| formula | space group | case | theory | remark | result |
|---|---|---|---|---|---|
| RbCuHfSe$_3$ | P2$_1$/m | - | r2SCAN's bands fitted to HSE06's (with spin-orbit coupling) | - | band gap of the bands used, in HSE06 with spin-orbit coupling 1.14 eV |
| Li$_2$SrBi$_2$ | P4/nmm | - | r2SCAN, from the Fermi surface | - | mean plasma frequency 4.76 eV |
| Ti$_2$Bi | I4/mmm | gap: HSE06, wavelength: 248, period: 100, width: 30, height: 150 | PBEsol, with independent particles | - | film's refractive index n at 248 nm 2.25; film's extinction coefficient k at 248 nm 2.67 |
| Sc$_2$ZnS | Cmcm | - | DFT (r2SCAN) | - | calculated band gap 0.00 eV |
| Nb$_3$Cu | P4/nmm | - | DFT (r2SCAN) | - | volume 16.5 Å³ per atom |
| ZnInAsTe | R3m | - | AMSET without the carriers' screening of phonons (r2SCAN's bands fitted to HSE06's, with spin-orbit coupling) | - | share of polar phonons in the pure crystal's scattering of holes at 600 K 92 %; ratio of the best axis's peak power factor with holes at 600 K by AMSET to the worst axis's at that doping 1.0; peak power factor with holes at 600 K by AMSET along the best axis 21.0 μW/(cm K²); conductivity with 10¹⁹ holes per cm³ at 600 K by AMSET 77 S/cm; mobility with 10¹⁹ holes per cm³ at 600 K by AMSET 48 cm²/(V s) |
| Sr3CrSe5 | P63/mcm | - | r2SCAN, for the best-conducting or the mean polarisation | - | photon energy at which transitions between bands give an ε2 of 1 for the best-conducting or the mean polarisation 0.71 eV; energy of the lowest plasmon for the best-conducting or the mean polarisation 1.57 eV |
| lithium hafnate (Li$_2$HfO$_3$) | Cmmm | - | hybrid DFT (HSE06) | - | calculated band gap 5.71 eV |
| CuHgInTe$_3$ | C222$_1$ | - | hybrid DFT (HSE06) | - | energy of formation -0.38 eV per atom |
| Cu$_2$CdGeTe$_2$S$_2$ | C2 | - | hybrid DFT (HSE06) | - | calculated band gap 1.04 eV |
| ZnGeAsP | I2$_1$2$_1$2$_1$ | - | G₀W₀@r2SCAN (with r2SCAN's spin-orbit coupling added) | - | calculated least direct gap by G0W0 with spin-orbit coupling 1.72 eV; calculated excess of the least direct gap over the band gap by G0W0 with spin-orbit coupling 0.04 eV |
| MgSb$_4$Se$_7$ | C2/m | (10$\bar{2}$) slab | r2SCAN+rVV10 | may be polar | surface energy 0.43 J/m² |
| Os$_2$Be$_2$Al | P4/mbm | - | DFT (r2SCAN) | - | bulk modulus 249 GPa |
| BaV$_3$O$_8$ | P2$_1$/m | temperature: 300, grain: 50 | Boltzmann equation in PBEsol | without scattering by spins | mean lattice thermal conductivity at 300 K by the Boltzmann equation in PBEsol 1.29 W/(m K); lattice thermal conductivity in its worst direction at 300 K by the Boltzmann equation in PBEsol 0.84 W/(m K); ratio of the best direction's lattice thermal conductivity to the worst's at 300 K by the Boltzmann equation in PBEsol 2.30; mean lattice thermal conductivity in grains of 50 nm at 300 K by the Boltzmann equation in PBEsol 1.24 W/(m K) |
| In4Te3 | Pnnm | - | r2SCAN+rVV10 | - | lattice thermal conductivity along a at 300 K by the Boltzmann equation in r2SCAN 0.61 W/(m K); lattice thermal conductivity along b at 300 K by the Boltzmann equation in r2SCAN 0.49 W/(m K); lattice thermal conductivity along c at 300 K by the Boltzmann equation in r2SCAN 0.91 W/(m K); free path beyond which half of the heat is carried at 300 K by the Boltzmann equation in r2SCAN 29.5 nm; mean lattice thermal conductivity with one isotope of each element at 300 K by the Boltzmann equation in r2SCAN 0.67 W/(m K); share of the heat-carrying phonons' scattering that is by four-phonon collisions at 300 K by the Boltzmann equation in r2SCAN 16.8 % |
| Zr$_4$C$_3$O | Cmmm | - | DFT (r2SCAN) | - | shear modulus 163 GPa; Young's modulus 395 GPa |
| Lu$_2$CI$_2$ | R$\bar{3}$m | - | the Bethe-Salpeter equation for an X-ray absorption spectrum (on r2SCAN's bands) | - | cross-section at the first peak of the C K edge by the Bethe-Salpeter equation 0.80 Mb |
| ScVO2(TeO3)2 | P21/c | - | phonons at Γ and the response to a field (r2SCAN) | - | static permittivity, as AMSET was given it 11.1; polar phonon's effective energy 44 meV |
| Sr$_5$Ti$_5$O$_{13}$ | P$\bar{1}$ | - | DFT (r2SCAN) | - | ratio of the second-greatest to the greatest of the three principal plasma energies 0.65; share of sunlight that a flat surface absorbs 79 %; transmittance of daylight through a film 10 nm thick 84 %; plasmonic quality −ε1/ε2 at 633 nm 0.00; reflectance at 633 nm 10 %; contrast of the reflectance between polarisations at 633 nm 3 points |
| SrNiSn$_3$ | I4mm | (100) slab, non-spin-polarized | DFT (r2SCAN) | - | work function 3.81 eV |
| TiFeCoSi | F$\bar{4}$3m | - | DFT (r2SCAN) | - | energy of formation -0.57 eV per atom |
| InAlTe$_3$ | Cc | - | DFT (r2SCAN) | - | lattice thermal conductivity in its best direction at 300 K by the Boltzmann equation in r2SCAN 3.08 W/(m K) |
| melilite-type Ca$_2$CoSi$_2$O$_7$ | - | - | derived from displacements and Berry phases for the dielectric response (r2SCAN+U) | - | mean frequency of the polar vibrations 131 cm⁻¹ |
| Al$_2$MoO$_6$ | P4$_2$/mnm | - | DFT (r2SCAN) | - | lattice thermal conductivity along a at 600 K by the Boltzmann equation in r2SCAN 5.80 W/(m K); lattice thermal conductivity along b at 600 K by the Boltzmann equation in r2SCAN 5.80 W/(m K); lattice thermal conductivity along c at 600 K by the Boltzmann equation in r2SCAN 5.04 W/(m K); free path beyond which half of the heat is carried at 600 K by the Boltzmann equation in r2SCAN 11.1 nm; mean lattice thermal conductivity with one isotope of each element at 600 K by the Boltzmann equation in r2SCAN 5.59 W/(m K); share of the heat-carrying phonons' scattering that is by four-phonon collisions at 600 K by the Boltzmann equation in r2SCAN 8.9 % |